formula, symmetry, theory, result
Mn-Fe-Pd compound MnFePd6, "P4/mmm, #123", DFT (PBEsol), volumetric mass density 10.97 g/cm3; average nearest-neighbor distance 2.702 Å; length of lattice vector a 3.840 Å; c 7.688 Å; avg. NN distance at the Pd site (12 neighbors) 2.716 Å
gallium aluminum arsenide GaAl2As3, "P3m1, #156", DFT (PBEsol), volumetric mass density 4.221 g/cm3; average nearest-neighbor distance 2.456 Å; length of lattice vector a 4.015 Å; c 9.818 Å; avg. NN distance at the As site (4 neighbors) 2.457 Å